First-principles data

## a-InGaZnO₄ (cooling rate 3 K/ps), O atom (neighbours Ga at 1.87 Å (which has 4 O), Zn at 1.98 Å (4 O), In at 2.14 Å (5 O), Ga at 2.20 Å (5 O); 2.88 Å from the defect) at an O vacancy with one H 2.5 Å away (charge 0; as H on metal; the missing O was bonded to 3 In; the metals nearest to the vacant site are In at 2.1 Å, In at 2.1 Å, In at 2.2 Å, Zn at 2.9 Å and Ga at 3.5 Å)
LAK on r2SCAN geometries results
remark: not checked against measurements; a learned potential made the glass; it may ionize in a larger cell; this form is never the stable one in HSE06
Fermi contact coupling A_iso of ¹⁷O: -40.2 MHz
¹⁷O HFC tensor principal value of least magnitude: -34.4 MHz
oxygen-17 principal hyperfine parameter A of intermediate magnitude: -34.6 MHz
oxygen-17 principal hyperfine parameter A of largest magnitude: -51.7 MHz

## a-Ga-Zn-O (cation ratio Ga:Zn = 1:1), O atom (neighbours Ga at 1.90 Å (which has 4 O), Ga at 1.96 Å (4 O), Zn at 1.99 Å (3 O), Zn at 2.19 Å (4 O); 2.9 Å from the defect) at an O vacancy with one H 2.5 Å away (charge 0; as H on metal; the missing O was bonded to 1 Ga and 2 Zn; the metals nearest to the vacant site are Ga at 1.6 Å, Zn at 1.7 Å, Zn at 2.3 Å, Ga at 3.2 Å and Ga at 3.4 Å)
r²SCAN results
remark: not checked against measurements; a learned potential made the glass; this form is never the stable one in HSE06
Fermi contact coupling A_iso of ¹⁷O: -33.0 MHz
¹⁷O HFC tensor principal value of least magnitude: -24.3 MHz
oxygen-17 principal hyperfine parameter A of intermediate magnitude: -24.6 MHz
oxygen-17 principal hyperfine parameter A of largest magnitude: -50.2 MHz

## a-Ga-Zn-O (cation ratio Ga:Zn = 1:2), O atom (neighbours Zn at 1.97 Å (which has 4 O), Zn at 1.98 Å (4 O), Zn at 2.02 Å (3 O), Zn at 2.05 Å (4 O); 3.86 Å from the defect) at an O vacancy holding one H (charge 0; as H on metal; the missing O was bonded to 1 Ga and 3 Zn; nearest metals Zn at 1.7 Å, Zn at 2.0 Å, Zn at 2.1 Å, Ga at 2.2 Å and Zn at 3.3 Å)
r²SCAN results
remark: not checked against measurements; a learned potential made the glass; this form is never the stable one in HSE06
Fermi contact coupling A_iso of ¹⁷O: -32.9 MHz
¹⁷O HFC tensor principal value of least magnitude: -26.2 MHz
oxygen-17 principal hyperfine parameter A of intermediate magnitude: -26.3 MHz
oxygen-17 principal hyperfine parameter A of largest magnitude: -46.3 MHz